Within DFT-r2SCAN, Na4SiCN4 [C2/m] (remark: doubtful: it includes the strain energy of another functional's geometry) is found to have an energy of mixing from Na2CN2 and Na2SiN2 in the C2/m structure of 27.34 meV/atom.